Calculated properties

Task: estimate the DFT (LDA) result for Hf0.5Zr0.5O2 in the monoclinic P21/c phase with cation-site fractions of 3.12% La and 3.12% Sc and a compensating O-site vacancy fraction of 1.56% (stress-free, one quasi-random Hf15Zr15LaScO63 cell) (remark: not checked against measurements).
Answer: average high-frequency dielectric constant ε_∞ 5.12

Task: estimate the r²SCAN+rVV10 result for a single Ir adatom at an Mg-substituted A-type step of Ir(111), with every second edge atom replaced by Mg (remark: this method missed its lab check on barriers; the adatom is metastable, as it's lower once it enters or rearranges the surface; the added element's arrangement is assumed).
Answer: activation energy for adatom hopping on the upper terrace 0.470 eV, step-edge diffusion barrier (hopping along the step's foot) 1.439 eV, barrier for adatom descent by rolling over the step edge, from the upper-edge site 1.155 eV, ES barrier for descent by hopping, E_saddle(step) − E_saddle(terrace) 0.402 eV, descent saddle-point energy for the exchange mechanism, relative to the upper-edge adsorption site 0.182 eV and step-edge (Ehrlich–Schwoebel) barrier for interlayer exchange, descent saddle minus terrace saddle -0.571 eV

Q: What does DFT-r2SCAN give for an O atom (bonded to 2 In and 1 Zn at 1.89 to 2.07 Å) in a-InGaZnO (In:Ga:Zn = 4:2:3) (defect-free, quenched sample 3) (remark: such values missed their lab check; a learned potential made the glass)?
A: The ¹⁷O QCC (C_Q) is 5.29 MHz and the EFG tensor asymmetry is 0.05.

Q: What does HSE06 ΔSCF on r²SCAN+rVV10 geometries give for a C atom (in CF2; bonded to 2 F, and to O and Si of the surface) of reacted CF2 (turned into CHF2O (with OH from the slab, on Si)) on α-SiO2(0001) (quartz) with 9.7 geminal Si–OH groups per nm² (coverage 0.70 per nm²) (remark: its lab check passed, but had no case like this; other products may be lower)?
A: The C 1s BE (vs. E_vac of the adsorbate-free surface, one-point calibration to experiment) is 296.21 eV.

Q: What does ωB97X-D3(BJ) give for gaseous MoCl⁻ (septet, anion of: molybdenum monochloride) (remark: a ground state's spin is unsure)?
A: The zero-point energy E_ZP is 0.015 eV and the harmonic wavenumber (ω_e) is 242 cm-1.

Task: estimate the DFT-PBEsol result for the band of the bend of OH bonded to two Al (the highest in wavenumber of 3 such; one mode per cell) at the reacting site before the step O-H* + SiMe2(NMe2)2 → O-SiMe2(NMe2)* + HNMe2 on OH-terminated α-Al2O3(0001) with 15.3 bridging OH nm⁻² (1.4 nm² cell) (remark: not checked against measurements).
Answer: out-of-plane IR intensity per cell 2.3 km/mol

Q: What does scalar-relativistic LDA give for an isolated pair of neutral K and Se atoms (lowest electronic state found, relative to the separate atoms) (remark: not checked against measurements)?
A: The two-body interaction energy at 1.1 Å separation is 75.97 eV, the two-body interaction energy at 1.2 Å separation is 49.46 eV, the two-body interaction energy at 1.3 Å separation is 32.42 eV, the two-body interaction energy at 1.4 Å separation is 21.52 eV, the two-body interaction energy at 1.5 Å separation is 14.44 eV and the two-body interaction energy at 1.6 Å separation is 9.469 eV.

Task: estimate the B2GP-PLYP-D3(BJ)//ωB97X-D3(BJ) result for Cl atom loss from gaseous GaCl2(NH2) to form GaCl(NH2) (remark: not checked against measurements).
Answer: BDE at 0 K 4.32 eV

Q: What does r²SCAN+rVV10 give for the etch step *W + *F → WF(g) (the W is an adatom, and takes F from the terrace) on W(110) at a terrace loading of 0.9 F/nm² (1.13 nm² cell) (remark: not checked against measurements)?
A: The ΔE_r to the lowest-energy adsorbed product found is -0.67 eV.

Q: What does r²SCAN+rVV10 give for perovskite SrTiO3 ((001) film at +0.5% biaxial strain, space group Ima2, pseudocubic axes a ≤ b) (remark: not checked against measurements; the cell is polar, so this may be a frozen ferroelectric's response; its symmetry isn't settled; omits the quantum motion that keeps real SrTiO3 non-polar)?
A: The ionic polarisation using formal charges is 12.8 μC/cm2.

Q: What does LAK on r²SCAN geometries give for an O atom (bonded to 3 Ga at 1.82 to 1.96 Å) in amorphous In-Ga oxide (In:Ga = 1:2) (defect-free, quenched sample 2) (remark: such values missed their lab check; a learned potential made the glass)?
A: The ¹⁷O QCC (C_Q) is 5.92 MHz.

Task: estimate the ωB97M-V//ωB97X-D3(BJ) result for the gas-phase dissociation InMe(OMe)2⁻ → In(OMe)2⁻ + CH3 (remark: not checked against measurements).
Answer: dissociation energy at 0 K 1.02 eV

Q: What does HSE06 ΔSCF on r²SCAN+rVV10 geometries give for a C atom (bonded to 4 C) of gaseous pivalic acid (tBuCOOH) (isolated molecule)?
A: The C 1s XPS binding energy on the vacuum scale with single-line experimental calibration is 291.39 eV and the carbon 1s core-electron binding energy shift (ΔCEBE) from C bonded to 4 H in gaseous CH4 is 0.55 eV.

Task: estimate the r²SCAN+rVV10 result for one Ni atom on free-standing monolayer 1T-HfS2 with two S vacancies, one in each face and as close as they can be (where it lands, in a periodic sheet of 46 atoms) (remark: the spin state depends on the k-mesh).
Answer: E_HOMO − E_vac (atom side) -5.08 eV and energy of the lowest unoccupied state referenced to the atom-side vacuum level -4.97 eV

Task: estimate the DFT-HSE06 result for substitutional indium in diamond cubic silicon [Fd-3m] (charge 0, spin 1/2, about Cs symmetry, nucleus: Si with 4 Si at 2.33 to 2.36 Å, 2.33 Å from the atom with the most spin) (remark: the cell is far too small for this state; the isotropic part lacks core polarization).
Answer: ²⁹Si Fermi contact term 4.54 MHz and anisotropic ²⁹Si hyperfine constant b (A∥ = a + 2b) -2.41 MHz

Task: estimate the rev-vdW-DF2 result for Ru2Si [Pnma].
Answer: Δ_fH at T = 298 K within the harmonic approximation -0.355 eV atom⁻¹

Task: estimate the LDA on r²SCAN geometries result for slip by [100] on (010) in tungsten disilicide [I4/mmm] (between atomic planes 1.61 Å apart) (remark: not checked against measurements).
Answer: unstable stacking energy, atoms relaxed only perpendicular to the fault plane 2488 mJ/m²

Task: estimate the detailed balance with unit sticking on optB88-vdW//rev-vdW-DF2 result for cod adsorbed on Si-terminated PtSi(011) (axes b < a < c) (cod: 1,5-cyclooctadiene) (remark: the same calculation in rev-vdW-DF2 missed its lab check on binding energies).
Answer: log10 of the rate constant for desorption in s⁻¹ at 200 °C -2.1, log10 of the rate constant for desorption in s⁻¹ at 300 °C 1.5 and log10 of the rate constant for desorption in s⁻¹ at 400 °C 3.9

Task: estimate the DLPNO-CCSD(T)/CBS//B3LYP-D4 plus ωB97M-V/SMD solvation result for the aqueous-phase process H3PO4 + GeF(OH)3 → HF + P(O)(OH)2(OGe(OH)3) (undissociated molecules at 1 mol/L in pure water, no explicit solvent) (remark: checked against only a few measurements; the continuum hydrates HF too weakly).
Answer: free-energy change ΔG from reactants to products at 25 °C 24.8 kJ/mol

Q: What does rev-vdW-DF2 + harmonic transition-state theory give for inward diffusion of H at the Pd(111) surface (1.7 H atoms/nm², from its most stable site on the surface to that up to 2.15 Å deep, no tunneling)?
A: The base-10 logarithm of the rate constant in s⁻¹ at 200 °C is 8.6, the base-10 logarithm of the rate constant in s⁻¹ at 300 °C is 9.4 and the base-10 logarithm of the rate constant in s⁻¹ at 400 °C is 9.9.

Q: What does DFT-r2SCAN give for the Σ13(431)[-111] symmetric tilt GB in fcc Rh (remark: this method missed its lab check)?
A: The grain boundary energy per unit area is 1.578 J m⁻² and the area-normalized excess volume is 0.29 Å.

Q: What does transition-state theory on rev-vdW-DF2//r²SCAN+rVV10 give for the reaction [S]* + HfCl4 → Cl* + [S]HfCl3* at a full inhibitor layer of benzenethiol (bound by PhSH → C6H5* + S* + ½ H2; 1.9 per nm²) on bare (0001) face of ruthenium (1.57 nm² cell, gas at 10 Pa) (remark: not checked against measurements; an unconfirmed saddle; the product can fall back, so it assumes a further step that takes 1 s; the separated products may be too high; with estimated vibrations)?
A: The log10 of the site-normalized net reaction rate in s⁻¹ at 150 °C, with competing channels neglected is -13.8, the log10 of the site-normalized net reaction rate in s⁻¹ at 250 °C, with competing channels neglected is -13.7 and the log10 of the site-normalized net reaction rate in s⁻¹ at 350 °C, with competing channels neglected is -13.6.

Task: estimate the DFT-HSE06 result for tungsten in an interstitial position in ordered Ge0.25Si0.75 [P-4m2] (an ordered alloy) (remark: a lower state may be missing; this method missed its lab check).
Answer: highest stable charge q 1 e and lower end of the stable charge-state range 0.00 e

Task: estimate the r²SCAN+rVV10 result for a single molybdenum adatom on the (100) surface of copper with quarter-monolayer iodine coverage (remark: not checked against measurements; a lower route may have been missed; the added element's arrangement is assumed).
Answer: surface migration energy by the hopping mechanism, easiest direction 0.517 eV

Q: What does r²SCAN on PBEsol geometries give for randomly placed H atoms on N sites in hafnium nitride [Fm-3m] (12.0 per 100 lattice sites, or 24% of the N sites)?
A: The electronic density of states at the Fermi energy, N(E_F) is 0.28 states/(eV atom).

Task: estimate the DFT-HSE06 result for copper replacing gallium in wurtzite gallium nitride [P63mc] (charge +1, spin 3/2, about C3v symmetry, nucleus: N with 1 Cu at 1.96 Å and 3 Ga at 1.97 Å, 1.96 Å from the atom with the most spin).
Answer: smallest-magnitude principal value of the ¹⁴N hyperfine tensor 4.73 MHz, intermediate-magnitude principal value of the ¹⁴N hyperfine tensor 4.73 MHz, principal ¹⁴N hyperfine coupling constant of largest magnitude 20.9 MHz and core contribution to A_iso(¹⁴N) -7.27 MHz

Task: estimate the transition-state theory on r²SCAN+rVV10 (no better than guessing on published processes) result for the initial uptake of Mo(C6H6)2 after the inhibitor bis(dimethylamino)dimethylsilane (100 Pa; a full layer wherever it stays) on bare Mo(110) versus amorphous Si3N4 with surface densities of 4.3 nm⁻² NH2 and 4.3 nm⁻² NH (precursor at 10 Pa) (remark: this method missed its lab check on sticking probabilities; first steps on ideal surfaces, not a film's selectivity; one patch of a glass that a learned potential made; the limits are for a further step that takes 1 s or no time; the slab has a lower form; this approach missed its lab check on selectivity; uptake on Mo(110) may be too high; uptake on Si3N4 may be too low).
Answer: lower limit of log10 of the uptake-rate ratio Mo(110)/Si3N4 at 150 °C 0.4, lower limit of log10 of the uptake-rate ratio Mo(110)/Si3N4 at 250 °C 0.4, lower limit of log10 of the uptake-rate ratio Mo(110)/Si3N4 at 350 °C 0.4, upper estimate of log10 of the uptake rate on Mo(110) relative to Si3N4 at 150 °C 4.1, upper estimate of log10 of the uptake rate on Mo(110) relative to Si3N4 at 250 °C 3.2 and upper estimate of log10 of the uptake rate on Mo(110) relative to Si3N4 at 350 °C 2.6

Task: estimate the LAK on r²SCAN geometries result for 4H-SiC:Sb (P63mc, 1.56% of C sites, [Sb] = 7.6×10²⁰ cm⁻³) (periodic array of neutral dopants, site beside 4 Si (hexagonal), at the undoped r2SCAN lattice, site symmetry 3m, no spin-orbit coupling) (remark: not checked against measurements; another form is close in energy, and other methods may prefer it).
Answer: shift of the lowest split CBM level upon doping -0.465 eV, fraction of conduction-band-edge spectral weight in the lowest of the split levels 23 %, change in energy on doping of the second-lowest level arising from the conduction band edge splitting -0.102 eV, spectral weight of the second-lowest CBM-derived level 8 %, energy shift due to doping of the third-lowest-lying level of the split conduction band bottom 0.000 eV and spectral weight of the third-lowest level into which the conduction band edge splits 65 %

Task: estimate the ωB97M-V without VV10//ωB97X-D3(BJ) result for gaseous SnH2(NCMe) (name: (acetonitrile)dihydridotin).
Answer: dipole moment μ 7.08 D

Task: estimate the rev-vdW-DF2//r²SCAN+rVV10 result for the reaction Hf* + pyridine(g) → Hf(py)* (py = pyridine) at a top Hf atom (originally bonded to 6 F) on amorphous HfF4 (1.39 nm² cell) (remark: not checked against measurements; one site of one small amorphous model).
Answer: reaction energy of the ligand's uptake -1.61 eV

Q: What does ωB97M-V/C-PCM//B3LYP-D4 give for water attack on the SiN_x model cluster Si(NH2)3-NHSiH3 in the aqueous phase with rupture of the Si–N bond (3 further explicit waters, in pure water, associative path) (remark: this method missed its lab check)?
A: The G(reactant complex) − G(separated reactants) at 25 °C is 23.4 kJ/mol, the ΔG of TS1 for Si-O bond formation at 25 °C with respect to the separate reactants is 80.5 kJ/mol, the free energy of intermediate 1 (adduct) at 25 °C with respect to the separated reactants is 5.2 kJ/mol, the G(TS2) − G(separated reactants) for H transfer at 25 °C is 50.6 kJ/mol, the Gibbs free energy of the second intermediate (adduct) relative to the separated reactants at 25 °C is 42.6 kJ/mol and the Int3 adduct free energy vs. free reactants (25 °C) is 31.7 kJ/mol.

Q: What does harmonic transition-state theory on r²SCAN+rVV10//rev-vdW-DF2 give for the reaction H2O* + I* → HI* + OH* on Si-terminated IrSi(011) (axes b < a < c) (remark: the same calculation in rev-vdW-DF2 missed its lab check on barriers; a lower minimum lies just before the saddle; probably too high; no saddle, and the path may rise further)?
A: The log10 of the forward rate constant in s⁻¹ at 200 °C, per site at unit coverages is 8.4, the log10 of the forward rate constant in s⁻¹ at 300 °C, per site at unit coverages is 9.4 and the log10 of the forward rate constant in s⁻¹ at 400 °C, per site at unit coverages is 10.1.